Computed values

At the r2SCAN with HSE06 band edges level, tin replacing lanthanum in hexagonal La2O3 [P-3m1] (under the most favourable growth conditions for the dopant, Δμ_Sn = 0 eV and Δμ_La = -4.48 eV relative to the elemental phases) (remark: not checked against measurements) shows a formation energy at the VBM for charge state +1 of -1.47 eV, a formation energy at the VBM for charge state 0 of 1.67 eV, a formation energy at the VBM for charge state -1 of 4.33 eV and a formation energy ΔEf with the Fermi level at the center of the bandgap of 1.18 eV.
At the DFT-HSE06 level, Ir on Ta's site in B-Ta2O5 [C2/c] (with the pure elements as reservoirs) (remark: a hybrid suits this metal reservoir poorly; not checked against measurements) shows a formation energy at the VBM for charge state 0 of 9.01 eV, a formation energy at the VBM for charge state -1 of 11.25 eV and a formation energy at the VBM for charge state -2 of 13.98 eV.
At the r2SCAN with HSE06 band edges + a polaron self-interaction correction level, Sb on S's site in zinc-blende ZnS [F-43m] (in the growth that favours it most, with chemical potentials relative to the elements of -0.15 eV for Sb and -1.97 eV for S) (remark: not checked against measurements) shows a formation energy at the VBM for charge state 0 of 1.72 eV.
According to r2SCAN with HSE06 band edges, vanadium replacing zinc in ZnInGaO4 [R3m] (under the most favourable growth conditions for the dopant, Δμ_V = -2.22 eV and Δμ_Zn = -0.21 eV relative to the elemental phases) (remark: an unsure finite-size correction; not checked against measurements) has a formation energy at the VBM for charge state +3 of -7.03 eV and a formation energy ΔEf with the Fermi level at the center of the bandgap of -2.49 eV.
At the r2SCAN with HSE06 band edges level, sodium at an interstitial site in ZrSiO4 [I41/amd] (under the most favourable growth conditions for the dopant, Δμ_Na = -0.78 eV relative to the elemental phase) (remark: a lower state may be missing; the defect may not keep this charge in a larger cell; not checked against measurements) shows a formation energy at the VBM for charge state -1 of 10.58 eV.
According to r2SCAN+rVV10 with HSE06 band edges, phosphorus replacing zinc in ZnTe (under the most favourable growth conditions for the dopant, Δμ_P = 0 eV and Δμ_Zn = -1.07 eV relative to the elemental phases) (remark: not checked against measurements) has a formation energy at the VBM for charge state +1 of 1.18 eV, a formation energy at the VBM for charge state 0 of 2.28 eV, a formation energy at the VBM for charge state -1 of 3.94 eV, a formation energy at the VBM for charge state -2 of 5.64 eV, a formation energy at the VBM for charge state -3 of 7.67 eV and a formation energy ΔEf with the Fermi level at the center of the bandgap of 2.28 eV.
At the r2SCAN+rVV10 with HSE06 band edges level, ruthenium at an interstitial site in As2Se3 [C2/m] (under the most favourable growth conditions for the dopant, Δμ_Ru = -1.42 eV relative to the elemental phase) (remark: a lower state may be missing; the guest may have taken a host atom's site; not checked against measurements) shows a formation energy at the VBM for charge state +3 of 1.07 eV.
According to r2SCAN with HSE06 band edges, argon at an interstitial site in α-Al2O3 [R-3c] (under the most favourable growth conditions for the dopant, Δμ_Ar = 0 eV relative to the elemental phase) (remark: a lower state may be missing; not checked against measurements) has a formation energy at the VBM for charge state +1 of 10.22 eV, a formation energy at the VBM for charge state 0 of 12.70 eV, a formation energy at the VBM for charge state -1 of 20.92 eV, a formation energy at the VBM for charge state -2 of 28.61 eV and a formation energy ΔEf with the Fermi level at the center of the bandgap of 12.70 eV.
According to r2SCAN with HSE06 band edges + a hydrogenic model with r2SCAN's band mass, phosphorus replacing titanium in cubic perovskite SrTiO3 (under the most favourable growth conditions for the dopant, Δμ_P = -0.18 eV and Δμ_Ti = -2.47 eV relative to the elemental phases) (remark: not checked against measurements) has a formation energy at the VBM for charge state 0 of 3.12 eV.
At the r2SCAN+rVV10 with HSE06 band edges level, arsenic replacing sulfur in rhombohedral MoS2 (3a site, 3-fold coordinated by Mo, average neighbour distance 2.40 Å, at the chemical potentials giving the lowest formation energy, μ_As = -0.19 eV and μ_S = -1.23 eV referenced to the elements) (remark: not checked against measurements) shows a formation energy at the VBM for charge state -1 of 1.04 eV and a formation energy ΔEf with the Fermi level at the center of the bandgap of 0.33 eV.
At the r2SCAN with HSE06 band edges level, interstitial Al in rutile TiO2 [P42/mnm] (in the growth that favours it most, with chemical potentials relative to the elements of -2.71 eV for Al) (remark: a lower state may be missing; not checked against measurements) shows a formation energy at the VBM for charge state +3 of -8.12 eV and a formation energy ΔEf with the Fermi level at the center of the bandgap of -3.05 eV.
At the r2SCAN with HSE06 band edges level, a substitutional ruthenium dopant in Ge (under the most favourable growth conditions for the dopant, Δμ_Ru = -0.82 eV and Δμ_Ge = 0 eV relative to the elemental phases) (remark: an unsure finite-size correction; the defect may not keep this charge in a larger cell; not checked against measurements) shows a formation energy at the VBM for charge state -2 of 3.46 eV.
According to r2SCAN+rVV10 with HSE06 band edges + a polaron self-interaction correction, phosphorus replacing nitrogen in h-BN [P63/mmc] (under the most favourable growth conditions for the dopant, Δμ_P = 0 eV and Δμ_N = -1.82 eV relative to the elemental phases) (remark: not converged with the cell's size; not checked against measurements) has a formation energy at the VBM for charge state +1 of 2.94 eV.
According to r2SCAN with HSE06 band edges, erbium replacing carbon in 4H-SiC [P63mc] (occupying the 2a position with 4 neighbouring Si at an average of 1.89 Å, element-referenced chemical potentials 0 eV (Er) and 0 eV (C)) (remark: not converged with the cell's size; an unsure finite-size correction; the guest's 4f shell is frozen; not checked against measurements) has a formation energy at the VBM for charge state +4 of 4.07 eV and a formation energy at the VBM for charge state +3 of 4.72 eV.
According to r2SCAN+rVV10 with HSE06 band edges, Si on Se's site in 2H-MoSe2 [P63/mmc] (in the growth that favours it most, with chemical potentials relative to the elements of -0.59 eV for Si and -0.98 eV for Se) (remark: not checked against measurements) has a formation energy at the VBM for charge state 0 of 2.48 eV, a formation energy at the VBM for charge state -1 of 3.07 eV and a formation energy ΔEf with the Fermi level at the center of the bandgap of 2.37 eV.
At the r2SCAN with HSE06 band edges level, Ge on Hf's site in HfZrO4 [Cmmm] (in the growth that favours it most, with chemical potentials relative to the elements of -3.38 eV for Ge and -9.21 eV for Hf) (remark: the host itself is unstable; the chemical potentials are unsure; not checked against measurements) shows a formation energy at the VBM for charge state +2 of 0.38 eV, a formation energy at the VBM for charge state 0 of 0.90 eV, a formation energy at the VBM for charge state -1 of 5.16 eV, a formation energy at the VBM for charge state -2 of 8.55 eV and a formation energy ΔEf with the Fermi level at the center of the bandgap of 0.90 eV.
At the r2SCAN with HSE06 band edges level, chromium at an interstitial site in cubic BAs [F-43m] (under the most favourable growth conditions for the dopant, Δμ_Cr = -0.83 eV relative to the elemental phase) (remark: a lower state may be missing; not checked against measurements) shows a formation energy at the VBM for charge state +2 of 4.17 eV, a formation energy at the VBM for charge state +1 of 4.29 eV, a formation energy at the VBM for charge state 0 of 4.94 eV, a formation energy at the VBM for charge state -1 of 6.84 eV, a formation energy at the VBM for charge state -2 of 9.32 eV and a formation energy ΔEf with the Fermi level at the center of the bandgap of 4.94 eV.
According to r2SCAN+rVV10 with HSE06 band edges, Cr on In's site in In3AlAs4 [P-43m] (an ordered alloy, in the growth that favours it most, with chemical potentials relative to the elements of -0.08 eV for Cr and 0 eV for In) (remark: not checked against measurements) has a formation energy at the VBM for charge state +1 of 1.09 eV, a formation energy at the VBM for charge state 0 of 1.38 eV, a formation energy at the VBM for charge state -1 of 2.16 eV, a formation energy at the VBM for charge state -2 of 3.80 eV and a formation energy ΔEf with the Fermi level at the center of the bandgap of 1.38 eV.
According to r2SCAN with HSE06 band edges, boron replacing indium in bixbyite In2O3 [Ia-3] (24d Wyckoff site, 6 O neighbors at an average of 2.19 Å, most favourable growth conditions, Δμ_B = -2.19 eV and Δμ_In = -0.02 eV relative to the elemental phases) (remark: an unsure finite-size correction; not checked against measurements) has a formation energy at the VBM for charge state +4 of -0.07 eV.
According to r2SCAN+rVV10 with HSE06 band edges, interstitial Ta in 2H-WS2 [P63/mmc] (in the growth that favours it most, with chemical potentials relative to the elements of -1.08 eV for Ta) (remark: a lower state may be missing; an unsure finite-size correction; not checked against measurements) has a formation energy at the VBM for charge state +4 of 4.55 eV.
According to r2SCAN+rVV10 with HSE06 band edges, As on Bi's site in rhombohedral Bi2Te3 [R-3m] (in the growth that favours it most, with chemical potentials relative to the elements of 0 eV for As and -0.66 eV for Bi) (remark: the defect may not keep this charge in a larger cell; not checked against measurements) has a formation energy at the VBM for charge state -1 of 1.34 eV.
At the DFT-HSE06 level, chlorine at an interstitial site in Dy2O3 [Ia-3] (Δμi = 0 for all elements, relative to the elemental phases) (remark: a lower state may be missing; the guest's 4f shell is frozen; not checked against measurements) shows a formation energy at the VBM for charge state +1 of 1.77 eV.
According to r2SCAN with HSE06 band edges, interstitial Mg in β-Si3N4 [P63/m] (in the growth that favours it most, with chemical potentials relative to the elements of -0.99 eV for Mg) (remark: a lower state may be missing; not checked against measurements) has a formation energy at the VBM for charge state +2 of -2.67 eV, a formation energy at the VBM for charge state +1 of 1.64 eV, a formation energy at the VBM for charge state 0 of 6.24 eV and a formation energy ΔEf with the Fermi level at the center of the bandgap of 3.10 eV.
At the DFT-HSE06 level, tungsten at an interstitial site in baddeleyite-type HfO2 (Δμi = 0 for all elements, relative to the elemental phases) (remark: a lower state may be missing; a hybrid suits this metal reservoir poorly; not checked against measurements) shows a formation energy at the VBM for charge state +1 of 3.50 eV and a formation energy at the VBM for charge state 0 of 7.94 eV.